When Hf4SiGe3 in Pm is calculated with LDA (remark: doubtful: it includes the strain energy of another functional's geometry), the energy of mixing from HfGe and HfSi in the Pnma structure is 5.485 meV/atom.